DFT results

compound; system; theory; remark; result
interstitial H near the interface of amorphous Al2O3 on amorphous Si3N4; 1.1 Å into the amorphous Si3N4 from interface 2, bonded to 1 O at charge +1, bonded to 1 Al + 1 Si at charge -1; hybrid DFT (HSE06); "one site in one model; its depth differs with its charge; this method missed its lab check"; "E(+1/-1) − E_V, with E_V of amorphous Si3N4 1.75 eV; E_C − E_t (+1/-1, a-Si3N4) 2.70 eV; E(+1/-1) − E_V, with E_V of amorphous Al2O3 3.89 eV; E_C − E_t (+1/-1, a-Al2O3) 1.55 eV"
N vacancy near the interface of SiO2 on Si3N4 (model 2); z = 2.2 Å into a-Si3N4 (z = 0 at interface 2), bonding neighbors: 3 Si; hybrid DFT (HSE06); "one site in one model; a metastable level; this method missed its lab check"; "E(+1/0) − E_V, with E_V of amorphous Si3N4 3.08 eV; E_C − E_t (+1/0, a-Si3N4) 1.36 eV; E(+1/0) − E_V, with E_V of amorphous SiO2 5.70 eV; E_C − E_t (+1/0, a-SiO2) 1.77 eV; E(0/-1) − E_V, with E_V of amorphous Si3N4 2.60 eV; E_C − E_t (0/-1, a-Si3N4) 1.85 eV"
H_i in the interfacial region of Si3N4 on Si(111); Δz = 0.3 Å into Si from interface 1, 1 N bonded in the +1 state, 1 Si in the -1 state; hybrid DFT (HSE06); "one site in one model; one charge is only metastable; its depth differs with its charge; this method missed its lab check"; "E(+1/-1) − E_V, with E_V of amorphous Si3N4 2.98 eV; E_C − E_t (+1/-1, a-Si3N4) 1.47 eV"